| formula | symmetry | method | remark | ΔHf [eV/atom] |
|---|---|---|---|---|
| orthorhombic InGaP2 | Pmm2, No. 25 | PBEsol+D3 | - | 0.07 |
| cubic Au6InO8 | Fm-3m, No. 225 | WC | doubtful: it includes the strain energy of another functional's geometry | -0.18 |